Calculations on an intermediate of the gas-phase ligand exchange Ga(CH3)3 + AlH3 → GaH(CH3)2 + AlH2(CH3) (singlet, with both the old and the new bonds) with PBE0-D3(BJ)//ωB97X-D3(BJ) (remark: not checked against measurements) yield a H(298 K) − ΣH(free reactants, 298 K) of -109.3 kJ mol⁻¹.
With r2SCAN+rVV10, we obtain for the band of the N-H stretch of hydrogen-bonded NH bonded to two Si (the higher in wavenumber of 2 such; one mode per cell) at the reacting site after the step N-H* + Si(nPr)Cl3 → N-Si(nPr)Cl2* + HCl on β-Si3N4(0001) functionalized with NH2 at 6.0/nm² and NH at 6.0/nm² (supercell cross-section 1.5 nm²) (remark: such values missed their lab check in r2SCAN+rVV10; the product may have lower forms; rough for a hydrogen-bonded group) an anharmonicity-corrected wavenumber (Morse model) of 3123 cm⁻¹.
With DD-PBE0 on r2SCAN geometries, we obtain for an extra Ga atom in borosilicate glass with four B to 15 Si (charge +2, Fermi level at mid-gap, mean over cells' lowest sites) (remark: not checked against measurements; the glass is a bond-switching model) an E_sol (ref. free Ga atom) of 0.54 eV.
Calculations on the ligand transfer F* + NbCl5 → Cl* + NbFCl4, which hands Cl to a top Al atom (originally bonded to 3 O and 3 F) on fluorinated α-Al2O3(0001), with 15.3 F per nm² (1.37 nm² cell) with ωB97M-V//r2SCAN+rVV10 (remark: not checked against measurements) yield an energy of adsorption before the reaction step (negative if bound) of -0.42 eV and a reaction energy from the separated reactants to the separated products, in the surface's lowest form found of 0.79 eV.
Calculations on the reaction AlH3(N(CH3)3)* → AlH3* + N(CH3)3* on Al/Ni-terminated NiAl(110) precovered with 12.8 Al per nm² (0.94 nm² cell) with optB88-vdW//rev-vdW-DF2 (remark: the same calculation in rev-vdW-DF2 missed its lab check on clean surfaces' barriers; only an estimate, as no saddle converged; the clean surface's value is doubtful) yield a ΔETS relative to the clean surface (gas-phase reference for both) of 0.49 eV.
With DFT-r2SCAN, we obtain for an O atom (bonded to 1 In, 1 Ga and 1 Zn; 3.46 Å from the defect) at an O vacancy (charge +2; the missing O was bonded to 2 Ga and 1 Zn; nearest metals Ga at 2.1 Å, Ga at 2.7 Å, Zn at 2.7 Å, Ga at 3.4 Å and Zn at 3.9 Å) in a-InGaZnO4 cooled at a rate of 270 × 10¹² K/s (remark: not checked against measurements; a learned potential made the glass; without the cell's charged background, about 0.2 eV higher per unit of positive charge; with the core hole its sign may differ) a ΔEB(O 1s, initial state) with respect to the pristine-film O average of -0.22 eV and an initial-state contribution to the O 1s binding energy shift, referenced to the same atom with no defect present of 0.29 eV.
Calculations on an ordered monolayer of the thiol C18H38S (R-SH → RS* + H*, R = octadecyl, H* on a surface anion) on bare GaN(10-10) surface (surface density 4.06 molecules per nm², 2 in each cell) with rev-vdW-DF2 (remark: this kind of calculation missed its lab check) yield a monolayer height, measured from the uncoated surface's highest atom to the molecules' highest atom with H omitted of 18.1 Å.
With B2GP-PLYP-D3(BJ)//ωB97X-D3(BJ), we obtain for the gas-phase dissociative ionization e⁻ + GaCl(NMe3) → GaCl⁺ + NMe3 + 2 e⁻ (remark: not checked against measurements) a thermodynamic threshold energy at 0 K of 10.48 eV.
Calculations on thermally activated ALD of ruthenium on Ru(0001) using Ru(C5H5)(CO)2(CH3)/NH3/H2 cycles (doses: 10 Pa for 2 s then 100 Pa for 10 s then 100 Pa for 10 s, with 5 s purges) with a mean-field microkinetic model on optB88-vdW//rev-vdW-DF2 (worse than guessing on published processes) (remark: this model missed its lab check; the model has no sink for the precursor's carbon, so any that stays limits growth; self-limited growth, with solid C favoured) yield a net Ru GPC at 400 °C of 0.64 atoms/nm².
With rev-vdW-DF2, we obtain for the reaction CoH(PF3)3* → Co(PF3)3* + H* on Co/Si-terminated CoSi(100) a d(Co–H) at the transition state for the bond being cleaved of 2.46 Å, a ν_imag of the transition state (magnitude, slab frozen) of 188 cm⁻¹, a net charge on the adsorbate at the saddle point (Bader partitioning) of -0.54 e and an E_ZPE(TS) − E_ZPE(IS) of -0.03 eV.
Calculations on the aqueous oxidation of the Si-H bond of Si(OSiH3)(SiH3)(OH)-H (a cluster model of silicon with oxygen) by H2O2 (3 additional explicit waters, etchant concentration 1 mol L⁻¹, via a stepwise oxidation mechanism, not the lowest route located) with DLPNO-CCSD(T)/CBS//B3LYP-D4 plus ωB97M-V/SMD solvation (remark: this method missed its lab check) yield a Gibbs free energy of activation ΔG‡ at 25 °C for the greatest climb from the reactants or any previously reached minimum of 123.8 kJ mol⁻¹.
With rev-vdW-DF2//r2SCAN+rVV10, we obtain for the reaction Ru(tmm)(CO)3 → Ru(CO)3* + tmm* (Ru(tmm)(CO)3 = tricarbonyl(trimethylenemethane)ruthenium) at a full inhibitor layer of bis(dimethylamino)dimethylsilane (bound by SiMe2(NMe2)2 → SiC4H12N* + C2H6N*; 1.3 per nm²), less one molecule per cell, on bare C54-TiSi2(001) (1.57 nm² cell) (remark: not checked against measurements; other bonds change too; the slab has a lower form) a ΔE_rxn (separated reactants → adsorbed products) of -3.02 eV.
Calculations on zirconium replacing aluminum at the intrinsic stacking fault on the (111) plane in AlP [F-43m, #216] (in the q = +1 charge state) with HSE06 on r2SCAN geometries (VASP) (remark: not checked against measurements; uncertain by about 0.005 eV from the potential step across the fault) yield a dopant segregation energy at the site closest to the fault plane, taken from the side of the polar fault with the lower dopant energy, negative values meaning segregation is favored of -0.060 eV and a minimum segregation energy over sites near the planar fault, for the side of the polar fault on which the defect has the lower energy, negative if bound to the fault of -0.061 eV.
With B2GP-PLYP-D3(BJ)//ωB97X-D3(BJ), we obtain for the gas-phase dissociative ionization e⁻ + ZnH(OiPr) → ZnH + OiPr⁺ (rearranged) + 2 e⁻ (remark: not checked against measurements) a thermodynamic threshold energy at 0 K of 9.45 eV.
With transition-state theory on ωB97M-V//r2SCAN+rVV10 with a CCSD(T) cluster correction, we obtain for the ligand transfer F* + Al(CH3)3 → CH3* + AlF(CH3)2, which hands CH3 to a top Si atom (originally bonded to 3 O and 1 F) on low-cristobalite SiO2(101) with 4.9 F per nm² (1.63 nm^2 surface supercell) (remark: r2SCAN+rVV10 missed its lab check on barriers; a higher saddle may lie on the way) a log10 of the pseudo-first-order rate constant in s⁻¹ per free site, from the gas at 1 Torr and 150 °C of -4.5, a log10 of the pseudo-first-order rate constant in s⁻¹ per free site, from the gas at 1 Torr and 250 °C of -3.7, a log10 of the pseudo-first-order rate constant in s⁻¹ per free site, from the gas at 1 Torr and 350 °C of -3.1, a base-10 logarithm of the forward rate constant in s⁻¹ at 150 °C, with the adsorbed state as the initial state of 2.5, a base-10 logarithm of the forward rate constant in s⁻¹ at 250 °C, with the adsorbed state as the initial state of 4.1 and a base-10 logarithm of the forward rate constant in s⁻¹ at 350 °C, with the adsorbed state as the initial state of 5.2.
Calculations on the reaction HfCp2Me2 → Hf(C5H5)2Me* + Me* (HfCp2Me2 = bis(cyclopentadienyl)dimethylhafnium) on amorphous Ta2O5 with 4.7 OH/nm² (simulation cell cross-section 1.27 nm²) with r2SCAN+rVV10 (remark: one patch of a glass that a learned potential made; the slab has a lower form) yield a d(Hf–O) of the new bond in the product of 2.08 Å and a d(C–Ta) of the new bond in the product of 2.18 Å.
Calculations on the gas-phase dissociative ionization e⁻ + AuMe2(PMe3) → AuMe(PMe3) + CH3⁺ + 2 e⁻ with PBE0-D3(BJ)//ωB97X-D3(BJ) (remark: not checked against measurements) yield a thermodynamic threshold energy at 0 K of 10.23 eV.
Calculations on a single Mn adatom at a close-packed step of Cu(100) with transition-state theory on PBEsol with r2SCAN+rVV10's prefactor (remark: the same calculation in r2SCAN+rVV10 missed its lab check on barriers) yield a hop frequency per pathway for crossing the descending step at 25 °C of 0.021 s⁻¹, a hop frequency per pathway for crossing the descending step at 100 °C of 15 s⁻¹, a hop frequency per pathway for crossing the descending step at 250 °C of 29000 s⁻¹ and a hop frequency per pathway for crossing the descending step at 400 °C of 1.9e+06 s⁻¹.
Calculations on a titanium vacancy defect (Vac_Ti) in anatase TiO2 (charge 0, spin 1, about C1 symmetry, nucleus: Ti with 6 O at 1.77 to 2.47 Å, 3.36 Å from the atom with the most spin) with PBEsol on HSE06 geometries (remark: the state is in doubt) yield an A_iso(⁴⁷Ti) of -0.12 MHz, an A_dip(⁴⁷Ti) (A∥ = A_iso + 2A_dip) of -0.50 MHz, a nuclear quadrupole coupling constant CQ of ⁴⁷Ti of 48.9 MHz and a spin density integrated over the atom's Voronoi cell of 0.007 electrons.
With ωB97X-D3(BJ), we obtain for the first-order saddle point on the gas-phase ligand-exchange pathway from MoO2F2 + SiH2Cl2 to MoO2ClF + SiH2ClF (singlet reaction channel) a Si-F distance (forming bond) of 1.79 Å and a BO_Mayer(Si–F) of the forming bond of 0.62.
With a mean-field microkinetic model on optB88-vdW//rev-vdW-DF2 (worse than guessing on published processes), we obtain for the Rh(C2H4)2(acac)/purge/N2H4/purge cycle for thermal ALD of Rh on Rh(111) (doses: 10 Pa for 2 s then 100 Pa for 10 s, with 5 s purges, acac: acetylacetonate) (remark: this model missed its lab check; the model has no sink for the precursor's carbon, so any that stays limits growth; self-limited growth) a net Rh GPC at 300 °C of 2.8 atoms/nm² and a net Rh GPC at 400 °C of 4.0 atoms/nm².
With ωB97M-V//ωB97X-D3(BJ), we obtain for gaseous 2-C4F8 (name: (E)-octafluoro-2-butene) a proportion of C 2p character in the vertically ionised molecular orbital of 62 %, a proportion of F 2p character in the vertically ionised molecular orbital of 32 %, a portion of the vertically ionised orbital falling outside the shells occupied in the free atoms of 6 % and an RMS radius of the orbital vacated by vertical ionization of 1.5 Å.
Calculations on Y-doped wurtzite GaN with Y on 33.3% of cation sites (unstressed, disorder represented by a single Ga32Y16N48 quasirandom cell) with DFT-r2SCAN (remark: not checked against measurements) yield a stiffened longitudinal acoustic velocity along c of 6.52 km/s.
With DFT-PBEsol, we obtain for H_i diffusion in ZnSe (path: the lowest for long-range travel, charge +1) (remark: not checked against measurements) a migration barrier of 0.39 eV, an activation volume for migration (positive when the barrier increases with pressure) of -6.1 Å3, a biaxial strain sensitivity of the activation energy for migration, (001) plane, tension positive, signed minimum over orientations of 3 meV/%, a dE_m/dε for in-plane biaxial strain, (001) plane (ε > 0 in tension, max. over orientations) of 53 meV/%, a min. dE_m/dε over orientations (uniaxial stress ∥ [110], tensile ε > 0) of 2 meV/% and a (∂Em/∂ε)_max over orientations, uniaxial stress along [110], tension positive of 51 meV/%.